First-principles data

crystal; space group; case; method; Bader charge of Au [e]; magnetic moment of Au [μB]; relaxation volume [Å³]; shortest Au-Al distance [Å]; shortest Au-Ni distance [Å]
intermetallic Ni2Al3; P-3m1; Au-for-Ni substitution (AuNi); r2SCAN; -3.03; 0; 9.4; 2.47; 2.78